First-principles data

Q: What does r2SCAN+rVV10 give for the (10-10) PtSn3Se4S4 surface (P-3m1)?
A: The E_surf is 0.66 J/m².

Task: estimate the DFT-r2SCAN result for Bi7Ga2O11 (Aem2) (wavelength: 555, thickness: 200).
Answer: a* (+ red, − green) 1, b* color value (+ yellow, − blue) -6, CIELAB chroma C*ab 6, flat-surface absorptance averaged over the solar spectrum 72 %, visible light transmittance of a film 200 nm thick 6 % and energy width of the hyperbolic regime 0.66 eV

Q: What does Meep, on r2SCAN+rVV10 give for AgAuIn2Te2Se2 (C2)?
A: The extinction ratio of the wire grid at 248 nm is 39.9 dB and the WGP transmittance at 248 nm is 43 %.

Q: What does DFT-r2SCAN give for Zn16Zr15TiN32 (Pm)?
A: The volumetric mass density is 5.63 g cm⁻³, the E_hull (compound itself excluded from the hull) is 49 meV/atom and the cohesive energy per atom is 5.24 eV per atom.

Task: estimate the r2SCAN+rVV10 result for BaSe3 (P-421m).
Answer: G 23 GPa and E-modulus 58 GPa

Q: What does r2SCAN+U give for Ag2NiV2O7 (C2/c)?
A: The G is 19 GPa and the E-modulus is 51 GPa.

Task: estimate the r2SCAN+rVV10 result for Pt5Hf4SnS20 (P2/m).
Answer: net spin moment 0.00 μ_B/atom

Task: estimate the DFT-r2SCAN result for MnFe3Si4 (R3).
Answer: volumetric mass density 6.25 g cm⁻³, E_hull (compound itself excluded from the hull) 24 meV/atom, cohesive energy per atom 4.77 eV per atom and total density of states (TDOS) at EF 0.53 per eV per atom

Q: What does DFT-HSE06 give for LiCu4B10C10N10I5 (Pm)?
A: The calculated direct gap Eg^dir is 0.10 eV.

Task: estimate the r2SCAN+U result for Nd3Ni2TaO9 (P2_1/c).
Answer: E_hull (compound itself excluded from the hull) 2 meV/atom

Q: What does HSE06, on the structure from r2SCAN give for Gd2Si2O7 (gadolinium pyrosilicate) (P2_1/c)?
A: The high-frequency dielectric constant ε∞ is 3.35.

Q: What does DFT-r2SCAN give for SrCaPt2Cd (Pnma)?
A: The volumetric mass density is 8.84 g cm⁻³, the E_hull (compound itself excluded from the hull) is 89 meV/atom, the cohesive energy per atom is 4.03 eV per atom and the total density of states (TDOS) at EF is 0.34 per eV per atom.

Q: What does DFT-r2SCAN give for CoNiPt (Imm2)?
A: The maximum local magnetic moment is 2.12 Bohr magnetons, the saturation magnetisation μ_0M_s is 0.97 T, the Fermi-level spin polarization magnitude is 59 % and the min(E_non-FM) − EFM is 97 meV per magnetic atom.

Q: What does DFT-HSE06 give for CdAu2SnS4 (P-42c) (temperature: 300)?
A: The BTE-calculated κ_latt in the direction of easiest heat flow at 300 K (DFT-HSE06) is 1.62 W/m-K, the mean lattice contribution to the thermal conductivity at 300 K with all elements monoisotopic (Boltzmann equation, HSE06) is 1.43 W/m-K, the τ_4ph⁻¹/τ_tot⁻¹ for heat-carrying phonons at T = 300 K (HSE06, Boltzmann equation) is 22.7 %, the Λ50 at 300 K (phonon BTE, HSE06) is 40.2 nm, the BTE-calculated a-axis lattice thermal conductivity κL at T = 300 K at the HSE06 level is 1.62 W/m-K and the lattice contribution to the thermal conductivity along b at 300 K (Boltzmann transport, HSE06 hybrid functional) is 1.62 W/m-K.

Task: estimate the DFT-r2SCAN result for the (110) Mg2PtHg surface (Fm-3m).
Answer: vacuum work function 4.14 eV

Q: What does DFT-r2SCAN give for the (100) surface of TiPdPb (P-4)?
A: The E_surf is 1.28 J/m².

Task: estimate the r2SCAN+rVV10 result for Sr3MgO (Pm-3m).
Answer: calculated band-gap energy 0.00 eV

Task: estimate the r2SCAN+rVV10 result for BiInS3 (P2_1/m).
Answer: net spin moment 0.00 μ_B/atom

Q: What does DFT-r2SCAN give for Ba3HgTa2O9 (P-3m1)?
A: The volumetric mass density is 8.33 g cm⁻³ and the cohesive energy per atom is 6.10 eV per atom.

Q: What does MPB, on r2SCAN+rVV10 with the gap of HSE06 give for WB2S4 (P6_3/mmc)?
A: The minimum pitch between two waveguides at 1310 nm is 1012 nm.

Q: What does r2SCANh, of the electrons alone, at long wavelengths give for GaGeSi3As (P212121)?
A: The refractive index is 3.342 and the birefringence Δn is 0.061.

Task: estimate the DFT-r2SCAN result for Li2CuTaTe4 (P-42m).
Answer: G 7 GPa and E-modulus 17 GPa

Task: estimate the DFT-HSE06 result for HgCdTe2 (R3m).
Answer: calculated direct gap Eg^dir 0.53 eV and calculated band gap with SOC 0.23 eV

Task: estimate the DFT-HSE06 result for AlSiS (R-3m).
Answer: calculated direct gap Eg^dir 2.16 eV